Crystal; System; Theory; Remark; Result
CH3CH(CH3)OH(a) → CH3CH(CH3)O(a) + H(a) on Ru(0001) precovered with 2.9 trimethylenemethane/nm²; 1.02 nm² cell, tmm: trimethylenemethane; r²SCAN+rVV10//rev-vdW-DF2; the same calculation in rev-vdW-DF2 missed its lab check on clean surfaces' barriers; "activation energy (Ea) relative to the adsorbed reactant state 0.84 eV; ETS − E(gas-phase reactant) 0.44 eV"
decomposition of the SiF adsorbate to F and Si adatoms on iridium (100); -; optB88-vdW//rev-vdW-DF2; the same calculation in rev-vdW-DF2 missed its lab check; activation energy (Ea) relative to the adsorbed reactant state 2.30 eV
the reaction chd* → cyclo[CH2CHCHCHCHCH]* + H* on Rh(111) precovered with 11.9 H per nm²; 1.01 nm² cell, chd: 1,3-cyclohexadiene; rev-vdW-DF2; this method missed its lab check on clean surfaces' barriers; activation energy (Ea) relative to the adsorbed reactant state 0.49 eV
SiClN(CH3)2* dissociation to N(CH3)2* and SiCl* on the mixed Ni/Si termination of NiSi(010) (b < a < c setting); -; optB88-vdW//rev-vdW-DF2; the same calculation in rev-vdW-DF2 missed its lab check; activation energy (Ea) relative to the adsorbed reactant state 0.31 eV